Calculated properties

compound, symmetry, system, method, remark, result
adsorbate-free anatase TiO2(101), -, "ordered monolayer of the alcohol C18H38O (R-OH → RO* + H*, R = octadecyl, H* on a surface anion), 2.58 molecules/nm², 1 per cell", r²SCAN+rVV10 on rev-vdW-DF2 geometries, "this kind of calculation missed its lab check; such changes were mostly too negative; protons moved, so the layer isn't quite the equation's product", WF shift vs. uncoated substrate (flat-band vacuum-level step) -1.34 eV
displacement of one H2O from aqueous [In(H2O)6]³⁺ by I⁻ to form [InI(H2O)5]²⁺, -, -, PBE0-D3(BJ)/SMD//B3LYP-D4 with no outer waters, the same calculation in ωB97M-V/SMD missed its lab check; the method's mean absolute error on like measurements is 8.8 log units, log10 of the stability constant at 25 °C 9.7
the gas-phase reaction MoO2(acac)2 → MoO(acac)2 + O, -, acac: acetylacetonato, a collision-limit estimate on ωB97M-V//PBE0-D3(BJ), "not checked against measurements; unsure, as CCSD(T) disagrees; a ground state's spin is unsure", log10 of an upper bound on the high-pressure rate constant in s⁻¹ at 200 °C -36.2; log10 of an upper bound on the high-pressure rate constant in s⁻¹ at 300 °C -26.9; log10 of an upper bound on the high-pressure rate constant in s⁻¹ at 400 °C -20.4
"1,3-dimethylimidazol-2-ylidene adsorbed on TiN(111), with a full layer of O in the places of the next N, and H on one O in three", -, "coverage 1.08 per nm², reacted: C5H9N2 (with H from the surface, unbound)", rev-vdW-DF2, not checked against measurements; an idealized termination; other products may be lower, reactive adsorption energy relative to the gas-phase molecule (negative = exothermic) -1.81 eV
N2 adsorbed on Si-terminated HfSi(210) (axes b < c < a), -, -, rev-vdW-DF2, -, zero-point energy change on adsorption (ΔZPE) 0.04 eV; q_ads (Bader) -0.23 e; work function shift on adsorption at 1 adsorbate per 1.07 nm² 0.07 eV; harmonic ν_max of the adsorbate 2158 cm⁻¹
amorphous SiO2 layer between (001)-oriented TiN electrodes with an additional 1.7 oxygen atoms per square nanometre, -, Si atom (bonded to 3 O at 1.62 to 1.69 Å and 1 N at 1.74 Å; 2.3 Å into the amorphous SiO2 from the electrode's outer plane) in a stack, PBEsol ΔSCF on r²SCAN geometries, atoms' shifts narrowly missed their lab check; one small model of the interface; the shift's zero is unsure by a few tenths of an eV; the frozen core made Si's shifts 12% too large in test molecules, "EB − ⟨EB⟩ for Si 2p (average taken in amorphous SiO2, 3–5.5 Å from the metal) -0.70 eV; initial-state part of the Si 2p XPS chemical shift, measured from the mean peak position 3–5.5 Å away from the metal in the amorphous SiO2 0.02 eV; Si 2p final-state shift vs. the mean BE in a-SiO2 at 3–5.5 Å from the metal -0.72 eV"
amorphous In-Ga-Zn-O (In:Ga:Zn = 3:1:1), -, "O atom (bonded to 2 In and 2 Zn at 1.92 to 2.24 Å), undefected host, quenched structure no. 3", r2SCAN meta-GGA, such values missed their lab check; a learned potential made the glass, electric quadrupole coupling constant C_Q of the O-17 nucleus 2.14 MHz; EFG tensor asymmetry 0.59
S adatom on freestanding monolayer 1T-ZrS2, -, -, HSE06 hybrid DFT, one charge is never the lowest in HSE06 (negative U); such values missed their lab check, (2+/+) CTL above the VBM 0.51 eV; (2+/+) CTL below the CBM 1.55 eV; (+2/+1) transition level referenced to vacuum -6.60 eV; (0/−) CTL above the VBM 2.51 eV; (0/−) CTL below the CBM -0.45 eV; (0/-1) transition level referenced to vacuum -4.60 eV
tetragonal (P42/nmc) ZrO2 with In on 12.5% of the cation sites and Nb on 12.5% of the cation sites, -, "stress-free, one quasi-random Zr24In4Nb4O64 cell", HSE06 hybrid DFT, "not checked against measurements; the tetragonal cell is distorted, and is tetragonal only on average", mean optical dielectric constant 4.71
amorphous gallium zinc oxide with an atomic Ga:Zn ratio of 1:1, -, "O atom (neighbours Ga at 1.90 Å (which has 4 O), Ga at 1.96 Å (4 O), Zn at 1.99 Å (3 O), Zn at 2.19 Å (4 O); 2.9 Å from the defect) at an O vacancy holding one H (charge 0; as H on metal; the missing O was bonded to 1 Ga and 2 Zn; nearest metals Ga at 1.6 Å, Zn at 1.7 Å, Zn at 2.3 Å, Ga at 3.2 Å and Ga at 3.4 Å)", r2SCAN meta-GGA, not checked against measurements; a learned potential made the glass; this form is never the stable one in HSE06, Fermi contact coupling A_iso of ¹⁷O -33.0 MHz; smallest-magnitude principal value of the ¹⁷O hyperfine tensor -24.3 MHz; principal value of A(¹⁷O) with the second-largest magnitude -24.6 MHz; principal ¹⁷O hyperfine coupling constant of largest magnitude -50.2 MHz
ZnTe, F-43m, "Ni_Zn center, best-case growth conditions for incorporation, μ_Ni = -0.01 eV and μ_Zn = -0.67 eV with the elemental standard states as zero", r²SCAN+rVV10 with HSE06 band edges, not checked against measurements, defect formation energy of the 0 charge state for EF at the valence band edge 0.69 eV; defect formation energy of the -1 charge state for EF at the valence band edge 1.83 eV; defect formation energy of the -2 charge state for EF at the valence band edge 3.97 eV; formation energy with the Fermi level at midgap 0.67 eV
AlN, P6_3mc, "ordered alloy with scandium at a site fraction x = 1/4 on the aluminum sublattice, wurtzite phase, neutral Al3ScN4 cell with P3m1 symmetry, Sc ordered in complete (0001) layers, under uniaxial tensile stress along [0001]", DFT (PBEsol), not checked against measurements; earlier instabilities weren't tested, "theoretical tensile strength, taken at the first true-stress peak 34.3 GPa; engineering strain corresponding to the ideal tensile strength 17.5 %; Δσ_ideal/σ_ideal(pure host) -16.6 %"
gaseous VCp, -, name: (cyclopentadienyl)vanadium, B2GP-PLYP-D3(BJ)//ωB97X-D3(BJ), not checked against measurements, VEA 0.18 eV
monoclinic HfO2(010) between Pt(111) electrodes, -, O atom (bonded to 3 Hf at 2.04 to 2.08 Å; 3.8 Å into the monoclinic HfO2(010) from the electrode's outer plane) in a stack, r2SCAN meta-GGA, one small model of the interface, net atomic charge of O from Bader analysis of the ground state -1.32 e; electron gain on the core-hole atom in bands within about 1 eV of the Fermi level 0.00
"magnesium- and tin-codoped wurtzite AlN, with 12.5% and 12.5% of cation sites occupied, respectively", -, "fully relaxed, single Al36Mg6Sn6N48 SQS, single domain", r²SCAN+rVV10, not checked against measurements, "piezoelectric tensor component e33 1.63 C/m²; piezoelectric tensor component e31 -0.65 C/m²; piezoelectric tensor component e15 -0.35 C/m²; e31,f -1.18 C/m²"
diamond cubic Si, Fd-3m, "Zn on Si's site next to Zn on Si's site, charge -1, spin 1/2, about C2h symmetry, nucleus: Si with 1 Zn at 2.33 Å and 3 Si at 2.33 to 2.36 Å, 4.02 Å from the atom with the most spin, mean of 2 alike", HSE06 hybrid DFT, probably depends on the cell's size, site spin magnetisation (Voronoi-cell integration) 0.001 electrons; local s-channel spin population (PAW-sphere projection) -0.001 electrons; d-projected spin magnetization within the atom's PAW sphere 0.001 electrons
monoclinic ZrO2, P2_1/c, "Zr_i center, charge -1, spin 1/2, about C1 symmetry, nucleus: Zr with 6 O at 2.13 to 2.48 Å and 2 Zr at 2.63 to 2.67 Å, part of the defect, 2.67 Å from the atom with the most spin", HSE06 hybrid DFT, not checked against measurements, e²qQ/h (⁹¹Zr) -56.7 MHz; asymmetry parameter of the electric-field-gradient (EFG) tensor 0.63
gaseous Ge(NMe2), -, name: (dimethylamido)germanium, binary-encounter-Bethe (BEB) theory on Hartree-Fock orbitals with an ωB97M-V threshold, not checked against measurements, total electron-impact ionization cross section at 8 eV 0.504 Å²; total electron-impact ionization cross section at 10 eV 1.12 Å²; total electron-impact ionization cross section at 12 eV 1.98 Å²; total electron-impact ionization cross section at 15 eV 3.23 Å²; total electron-impact ionization cross section at 20 eV 5.67 Å²; total electron-impact ionization cross section at 30 eV 9.04 Å²
polar orthorhombic (Pca21) ZrO2 with Ce on 12.5% of the cation sites, -, "(111) film at -2% biaxial strain, one quasi-random Zr28Ce4O64 cell, single domain, axis 1 the long one and 3 along the polarization as counted from fluorite", r2SCAN meta-GGA, not checked against measurements, piezoelectric tensor component e33 -2.05 C/m²; piezoelectric tensor component e31 -1.26 C/m²; piezoelectric tensor component e32 -1.93 C/m²; piezoelectric tensor component e15 -0.09 C/m²; piezoelectric tensor component e24 0.86 C/m²
β-ZrF4(100) + 1 ZrF4 unit, -, "ligand transfer F* + Al(CH3)3 → CH3* + AlF(CH3)2, which hands CH3 to the added Zr atom (originally bonded to 6 F), A = 1.54 nm² per surface cell", r²SCAN+rVV10, -, C-Zr separation at the saddle point (bond formed in the reaction) 2.28 angstrom; Al-F separation at the saddle point (bond formed in the reaction) 2.38 angstrom; interatomic Al-C distance in the activated complex (bond cleaved by the reaction) 2.59 angstrom; lower bound on the imaginary frequency of the transition state 134 cm⁻¹
wurtzite-structure Al0.83Sc0.17N with 12.5% of its cation sites occupied by La, -, "relaxed lattice parameters and positions (zero stress), one Al34Sc8La6N48 SQS, no configurational averaging", r²SCAN+rVV10, -, c-axis longitudinal speed of sound under open-circuit conditions 8.22 km s⁻¹
"initially bare Ge(100), with buckled dimers (p(2×2)), after adsorbing 1.6 F per nm²", -, "removal of one surface atom as GeF2(g), 1.28 nm² cell", HSE06//r²SCAN+rVV10, not checked against measurements; an upper bound, "lowest removal energy found among the sites, with any ligands supplied by the surface 3.03 eV"
methylated amorphous SiO2 with 2.8 × 10¹⁴ Si-CH3/cm² and 1.4 × 10¹⁴ OH/cm² (SiOCH model), -, "reaction O-[C3H9Si]* + Ru(EtCp)(dmpd) → O-Ru(EtCp)* + [C3H9Si]dmpd (Ru(EtCp)(dmpd) = (2,4-dimethylpentadienyl)(ethylcyclopentadienyl)ruthenium) at a full inhibitor layer of (dimethylamino)trimethylsilane (bound by SiMe3(NMe2) + H* → SiC3H9* + C2H7N; 0.7 per nm²), at a gas pressure of 10 Pa, in a 1.45 nm² simulation cell", transition-state theory on ωB97M-V//r²SCAN+rVV10, not checked against measurements; one patch of a glass that a learned potential made; the slab may have a lower form; with estimated vibrations, log10 of the rate constant from the adsorbed state in s⁻¹ at 250 °C -17.7
gas-phase reaction SiH3(CH2SiMe3) → SiH2 + SiMe4, -, -, ωB97M(2)//PBE0-D3(BJ), the same calculation in ωB97M-V missed its lab check, "HTS − H_reactants at 298 K, single step 295.8 kJ/mol"